Computed values

ωB97M-V//r²SCAN+rVV10 gives the ligand transfer F* + Ga(CH3)3 → CH3* + GaF(CH3)2, which hands CH3 to a top Al atom (originally bonded to 6 F) on sixfold-coordinated site on the α-AlF3 (01-12) surface (surface area of 1.92 nm² per cell) (remark: r2SCAN+rVV10 missed its lab check on barriers; a higher saddle may lie on the way; the barrier may be largely the molecule's release from another site; the saddle may be that of another motion) an energy barrier from the adsorbed state of 1.30 eV, a transition state energy with respect to the separated reactants of -0.09 eV and an Ea,rev (from the adsorbed products) of 1.46 eV.